DFT results

| crystal | symmetry | case | functional | remark | result |
|---|---|---|---|---|---|
| InGaZnO4 | P2/m | Mg on Zn's site next to a vacancy of In, with its cations ordered, on the In site with 6 O neighbours at a mean 2.19 Å, net spin 1 μB at charge -2 and 0 μB at charge -3 | HSE06 | the same atoms are lower as another defect; the pair isn't bound at some charges; such energies were too low in their lab check | vertical luminescence energy for conduction-band electron capture, initial defect charge -2 0.21 eV; vertical absorption energy for exciting an electron from the defect at charge -3 to the conduction band 2.43 eV; photon energy of vertical emission on hole capture at charge -3, if radiative 0.59 eV; vertical optical transition energy for hole ionization at q = -2 2.81 eV |
| α-Al2O3 | R-3c | interstitial Pt, net spin 1 μB at charge +3 and 0 μB at charge +2 | r²SCAN | the same atoms are lower as another defect; a lower electronic state was found; such energies were too low in their lab check | vertical luminescence energy for conduction-band electron capture, initial defect charge +3 3.48 eV; vertical absorption energy for exciting an electron from the defect at charge +2 to the conduction band 6.59 eV; photon energy of vertical emission on hole capture at charge +2, if radiative 0.56 eV; vertical optical transition energy for hole ionization at q = +3 3.67 eV |
| ordered Hf<sub>0.5</sub>Zr<sub>0.5</sub>O<sub>2</sub> | Pc | lanthanum–vacancy defect pair (La<sub>Zr</sub>–V<sub>O</sub>), on the O site with 1 Hf + 2 Zr neighbours at a mean 2.11 Å, net spin 0 μB at charge -1 and 1 μB at charge -2 | r²SCAN | one charge is never the lowest (negative U); the host also self-traps holes; such energies were too low in their lab check | photon energy of vertical emission on hole capture at charge -2, if radiative 3.61 eV |
| beta-Si<sub>3</sub>N<sub>4</sub> | - | magnesium–titanium defect pair (Mg<sub>Si</sub>–Ti<sub>Si</sub>), net spin 0 μB at charge 0 and 1 μB at charge -1, in a metastable form at charge -1 | HSE06 | such energies were too low in their lab check | vertical luminescence energy for conduction-band electron capture, initial defect charge 0 1.55 eV; vertical optical transition energy for hole ionization at q = 0 4.22 eV |